First-principles data

Crystal & Theory & Remark & Result \\
\hline
C_1 on Zn(0001) & r²SCAN+rVV10 & the adatom is partly embedded, or the surface buckles under it & nearest-neighbor Zn distance at the lowest-energy site 1.88 Å; Δz from the clean surface's topmost atom, at the most stable binding site 0.70 Å; Bader charge q in the most favorable site -1.39 e; absolute Hirshfeld spin moment of the adatom at its most stable site 0.00 μ_B \\
single Co atom adsorbed on a pseudomorphic Zn bilayer on Cu(111) & r²SCAN+rVV10 & the added element's arrangement is assumed & d$_{min}$(adatom–Zn) at the saddle point of the lowest-energy hopping path 2.27 Å; saddle-point height over the outermost atom of the clean surface, lowest-energy hopping path 1.52 Å; Bader charge at the transition state of the lowest-barrier hop 0.13 e; absolute value of the Hirshfeld-projected spin moment on the adatom, easiest-hop TS 1.99 μ_B \\